formula  symmetry  method  remark  result
Ga₃B₄Sb₇  R3m  PET-OMat-S (machine-learned potential)  metallic, and in good metals electrons carry most of the heat; the lattice part leaves out scattering by electrons, so may be too high  softest optical mode frequency at q = 0 (negative if unstable) 25.44 1/cm; Tr(κL)/3 at 300 K 8.222 W/(m·K); lattice contribution to the thermal conductivity normal to the c axis at 300 K 10.68 W/(m·K); lattice thermal conductivity κL along c at 300 K 3.308 W/(m·K); direction-averaged lattice contribution to the thermal conductivity at 300 K with every element isotopically pure 8.532 W/(m·K)
Al₂S₂Te  I4₁md  revM06  -  volume 25 A^3/atom
TaCuNi  P63/mmc  HSE06  -  formation enthalpy 0.0 eV per atom
GaAg₂BTeSe₃  P1  PBEsol+D3  -  formation enthalpy -0.2 eV per atom